Hf4PdIn (P2/m) / PET-OMat-S (machine-learned potential) / V/N: 21.0 Å³/atom